Simulation summary

[r2SCAN meta-GGA] MoNi4P (P2_1/m, #11) (remark: the magnetic order is undecided): net moment = 0.25 μB/atom
[r²SCAN+rVV10] La4O5 (P-3m1, #164): density = 6.07 g/cm³, energy above competing phases = 49 meV/atom, cohesive energy = 6.88 eV/atom
[r2SCAN meta-GGA] Mn4N3 (I4/mmm, #139): energy of formation = -0.56 eV/atom
[PBEsol+DMFT at 600 K with a fixed double counting] V2Pd5Cu (P4/mmm), double counting: fixed, bands: pbesol, kelvin: 600: magnetic ions' share of the states at the poorer edge of the gap by DMFT, taken as 0 if there is no gap or a wide band sets it = 0.00 %
[r2SCAN meta-GGA] Mn3InAl5 (P4/nmm, #129): density = 5.01 g/cm³, energy above competing phases = 86 meV/atom, cohesive energy = 3.50 eV/atom, states at Fermi level = 0.33 per eV per atom
[r²SCAN+U] BaNi2SiO6 (P2/c, #13): energy of formation = -2.12 eV/atom
[DFT (PBEsol)] Zr4VFe6Al (P-3m1, #164): volume = 14.2 Å³/atom
[r²SCAN+rVV10] La2Th3 (Immm, #71): density = 9.85 g/cm³, energy above competing phases = 25 meV/atom, cohesive energy = 5.48 eV/atom, states at Fermi level = 1.34 per eV per atom
[r2SCAN meta-GGA] MgGa2S4 (I-4, #82), (103) facet: surface energy = 0.68 J/m2
[r2SCAN meta-GGA] BaPt2Al2 (I4/mmm, #139): density = 8.90 g/cm³, energy above competing phases = 27 meV/atom, cohesive energy = 5.11 eV/atom, states at Fermi level = 0.41 per eV per atom
[r²SCAN+U+rVV10] Cu2CoSbO5 (C2/m, #12): energy of formation = -1.08 eV/atom
[G0W0's levels and their symmetry (from r²SCAN, with HSE06's spin-orbit coupling)] Ca2SnGe5Se8 (Cmmm, #65), start: r²SCAN: margin of the class by G0W0 = 0.45 eV, inversion energy by G0W0 (negative if inverted) = -0.45 eV
[r²SCAN+rVV10] Mn2GeSe5 (Pm, #6): volume = 21.5 Å³/atom
[HSE06 hybrid DFT] CaRhF6 (R-3, #148): volume = 16.3 Å³/atom
[r2SCAN meta-GGA] NiRuCuZn3 (Amm2, #38), (010) facet, NSP calculation: work function = 4.55 eV
[r2SCAN meta-GGA] Na2CoAlO4 (P2/m): net moment = 0.00 μB/atom
[r2SCAN meta-GGA] Co3Ni3Cu (Pmma, #51): largest atomic moment = 2.04 μB, magnetisation = 1.21 T, size of the spin polarisation at Fermi level = 61 %, lead of parallel spins over the best other order = 11 meV per magnetic atom
[r2SCAN meta-GGA] BaMnSe2 (Pnma, #62): energy of formation = -1.68 eV/atom
[r²SCAN+rVV10] AuSbO (C2/c, #15): energy of formation = -0.52 eV/atom
[r2SCAN meta-GGA] Mo2CoNiPt3 (Pmmn, #59): density = 15.21 g/cm³, energy above competing phases = 81 meV/atom, cohesive energy = 5.57 eV/atom, states at Fermi level = 0.80 per eV per atom
[r2SCAN meta-GGA] Ag2InGe (P2_1/m, #11): density = 8.22 g/cm³, energy above competing phases = 34 meV/atom, cohesive energy = 3.01 eV/atom, states at Fermi level = 0.25 per eV per atom
[r2SCAN meta-GGA] Nb3NiSi2 (I4/mcm, #140): density = 7.25 g/cm³, energy above competing phases = 155 meV/atom, cohesive energy = 6.11 eV/atom, states at Fermi level = 0.62 per eV per atom
[r²SCAN+rVV10] In2GeSe2 (P-3m1): energy of formation = -0.52 eV/atom
[r²SCAN+rVV10] IrO(NO3)2 (C2/c): density = 4.17 g/cm³, energy above competing phases = 68 meV/atom, cohesive energy = 4.09 eV/atom
[r2SCAN meta-GGA] CdGa6GeAs8 (P-42m), (103) surface: surface energy = 0.82 J/m2
[vdW-DF3-opt2] Ge2As2Te5 (P-3m1, #164): density = 6.18 g/cm³, energy above competing phases = 6 meV/atom, states at Fermi level = 0.08 per eV per atom; vs observed: density 6.3 g/cm³ (trigonal, X-ray density)
[r²SCAN+rVV10] Au4PCl (R-3m, #166): net moment = 0.00 μB/atom
[r2SCAN meta-GGA] FeRuIr (P3m1, #156): volume = 13.4 Å³/atom
[r²SCAN+rVV10] nickeline (NiAs) (P63/mmc): calculated band gap = 0.00 eV; vs observed: band gap 0 eV (niccolite, metallic, no gap)
[diffusion Monte Carlo on cohesion (with LDA's fixed nodes, against r²SCAN)] MgBe2As2 (P-3m1, #164): correction by diffusion Monte Carlo to the cohesive energy = -0.21 eV per atom
[r2SCAN meta-GGA] Cu5MoO4 (P-1, #2): energy of formation = -0.88 eV/atom
[r²SCAN+rVV10] Cr2SiBi (P-1, #2): volume = 18.3 Å³/atom